Simulation summary

trigonal LaIrRhO6 (#149) / HSE (remark: not the ground state; doubtful: it includes the strain energy of another functional's geometry) / energy of mixing from LaIr2O6 and LaRh2O6 in the P-31m structure -47.13 meV/atom